First-principles data

formula; symmetry; functional; result; measured
Sr₂TmNbO₆; Imm2; r2SCAN; "n (E ∥ a) 2.045; n (E ∥ b) 2.045; n (E ∥ c) 2.040"; -
Zn₄BeS₅; I4̄m2; r2SCAN; "ordinary index of refraction n_o (E ⊥ c) 2.306; n (E ∥ c) 2.319"; -
CaGeTe2; Pm; r2SCAN; "index of refraction (polarization at polar angle 12° from z, azimuth 180° from x) 3.167; index of refraction (polarization at polar angle 78° from z, azimuth 0° from x) 3.479; n (E ∥ b) 3.975"; -
chalcopyrite LiInSe₂; I4̄2d; r2SCAN; "ordinary index of refraction n_o (E ⊥ c) 2.293; n (E ∥ c) 2.362"; LiInSe2 (Pna21): refractive index 2.2988 (single crystal, at 2000 nm, greatest principal value, as-grown crystal, n_Z), refractive index 2.253 (single crystal, at 2000 nm, least principal value, as-grown crystal, n_X)
BaAu₂GeSe₃S; P1; r2SCAN and r2SCAN+rVV10; "index of refraction (polarization at polar angle 34° from z, azimuth −90° from x) 2.497; index of refraction (polarization at polar angle 57° from z, azimuth 99° from x) 2.640; index of refraction (polarization at polar angle 86° from z, azimuth 6° from x) 2.837"; -
SrLa₂Te₄; I4̄2d; r2SCAN; "ordinary index of refraction n_o (E ⊥ c) 3.055; n (E ∥ c) 3.030"; -
Sr₂Sn₃O₈; P6₃mc; r2SCAN; "ordinary index of refraction n_o (E ⊥ c) 1.897; n (E ∥ c) 1.733"; -
SrCaMgBi2; Cmc21; r2SCAN and r2SCAN+rVV10; "n (E ∥ a) 3.269; n (E ∥ b) 3.251; n (E ∥ c) 3.281"; -
Zn₂TiO₄; P4₃22; r2SCAN; "ordinary index of refraction n_o (E ⊥ c) 2.202; n (E ∥ c) 2.211"; Zn2TiO4 (Fd-3m): refractive index 2.17 (at 589 nm)
Ga₃O₃(AsO₄); R3m; r2SCAN; "ordinary index of refraction n_o (E ⊥ c) 1.864; n (E ∥ c) 1.855"; -
Na2ZnGe2S6; Cc; r2SCAN; "index of refraction (polarization at polar angle 82° from z, azimuth 180° from x) 2.029; n (E ∥ b) 2.124; index of refraction (polarization at polar angle 8° from z, azimuth 0° from x) 2.148"; -
MoTeS; R3m; r2SCAN and r2SCAN+rVV10; "ordinary index of refraction n_o (E ⊥ c) 4.270; n (E ∥ c) 2.777"; -
BaCaZnP₂; Cmc2₁; r2SCAN; "n (E ∥ a) 2.987; n (E ∥ b) 2.980; n (E ∥ c) 2.955"; -
MgGaAlTe₄; I4̄; r2SCAN and r2SCAN+rVV10; "ordinary index of refraction n_o (E ⊥ c) 2.642; n (E ∥ c) 2.699"; -
dugganite-type Pb₃Zn₃V₂TeO₁₄; -; r2SCAN; "ordinary index of refraction n_o (E ⊥ c) 2.050; n (E ∥ c) 2.035"; Pb3Zn3V2TeO14 (cheremnykhite): refractive index 1.997 (at 589 nm, greatest principal value)
Ba₅In₄Te₄S₇; Imm2; r2SCAN; "n (E ∥ a) 2.547; n (E ∥ b) 2.384; n (E ∥ c) 2.342"; -
KLiBeF₄; P6₃; r2SCAN; "ordinary index of refraction n_o (E ⊥ c) 1.338; n (E ∥ c) 1.342"; -
BaGeO3; P212121; r2SCAN; "n (E ∥ a) 1.756; n (E ∥ b) 1.755; n (E ∥ c) 1.748"; BaGeO3 (hexagonal): refractive index 1.726 (at 589 nm, greatest principal value), refractive index 1.678 (at 589 nm, least principal value)
KBe₂(BO₃)F₂; R32; r2SCAN; "ordinary index of refraction n_o (E ⊥ c) 1.491; n (E ∥ c) 1.411"; refractive index 1.487 (at 400 nm, in the basal plane), refractive index 1.41 (at 400 nm, along c)
ordered Ga₀.₅Al₀.₅Sb; P4̄m2; r2SCAN; "ordinary index of refraction n_o (E ⊥ c) 3.518; n (E ∥ c) 3.515"; -
defect chalcopyrite CdAl₂Se₄; I4̄; r2SCAN and r2SCAN+rVV10; "ordinary index of refraction n_o (E ⊥ c) 2.375; n (E ∥ c) 2.353"; -
CaSO4; P6222; r2SCAN; "ordinary index of refraction n_o (E ⊥ c) 1.507; n (E ∥ c) 1.574"; refractive index 1.505 (γ (soluble anhydrite), hexagonal, at 589 nm, in the basal plane, may retain under 0.05 H2O), refractive index 1.546 (γ (soluble anhydrite), at 589 nm, along c)
Ga(NH3)F3; Aem2; r2SCAN; "n (E ∥ a) 1.507; n (E ∥ b) 1.514; n (E ∥ c) 1.515"; -
Sr₄OI₆; P6₃mc; r2SCAN; "ordinary index of refraction n_o (E ⊥ c) 1.979; n (E ∥ c) 1.980"; -
MgCdTe2; P-4m2; r2SCAN and r2SCAN+rVV10; "ordinary index of refraction n_o (E ⊥ c) 2.464; n (E ∥ c) 2.448"; -
HgCd₂S₃; Cc; r2SCAN and r2SCAN+rVV10; "n (E ∥ b) 2.552; index of refraction (polarization at polar angle 79° from z, azimuth 0° from x) 2.556; index of refraction (polarization at polar angle 11° from z, azimuth 180° from x) 2.568"; -
Na₂Ga₂GeS₆; Fdd2; r2SCAN; "n (E ∥ a) 2.089; n (E ∥ b) 2.116; n (E ∥ c) 1.994"; -
Ba(OH)₂·H₂O; Pmc2₁; r2SCAN; "n (E ∥ a) 1.687; n (E ∥ b) 1.647; n (E ∥ c) 1.623"; -
MgHg2S3; Imm2; r2SCAN; "n (E ∥ a) 2.609; n (E ∥ b) 2.535; n (E ∥ c) 2.520"; -
GaSi₃C₃N; Pm; r2SCAN; "n (E ∥ b) 2.480; index of refraction (polarization at polar angle 1° from z, azimuth 0° from x) 2.486; index of refraction (polarization at polar angle 89° from z, azimuth 180° from x) 2.540"; -
wurtzite MgS; P63mc; r2SCAN; "ordinary index of refraction n_o (E ⊥ c) 1.931; n (E ∥ c) 1.953"; "MgS (B1, Fm-3m): refractive index 2.271 (at 589 nm); MgS (Fm-3m): refractive index 2.271 (at 589 nm, 298 K)"
Bi₇O₅F₁₁; C2; r2SCAN; "n (E ∥ b) 1.916; index of refraction (polarization at polar angle 84° from z, azimuth 180° from x) 1.982; index of refraction (polarization at polar angle 6° from z, azimuth 0° from x) 2.059"; -